## hydroxyl-covered (0001) face of alpha-Al2O3 with 15.3 bridged OH groups/nm², those unreacted O-H bonds that were held in place (17 per cell) around the step O-H* + O-SiMe2(NMe2)* → (O)2SiMe2* + HNMe2 (earlier: SiMe2(NMe2)2 binds at O-H and loses NMe2 as HNMe2), lateral cell size 1.4 nm²
finite-field PBEsol results
remark: not checked against measurements; each bond is taken as a local mode
total IR absorption intensity of these bonds' stretches in the step's initial state (E-field along the surface normal): 63 km/mol

## α-cristobalite SiO2(101) surface with 4.9 single silanol groups per nm², those unreacted O-H bonds that were held in place (3 per cell) around the step O-SiMe3* + AlMe3 → O-AlMe2* + SiMe4 (earlier: SiMe3(NMe2) binds at O-H and loses NMe2 as HNMe2), lateral cell size 1.6 nm²
finite-field PBEsol results
remark: not checked against measurements; the product may have lower forms; each bond is taken as a local mode
post-reaction IR intensity summed over their stretching modes, with the field perpendicular to the surface: 27 km/mol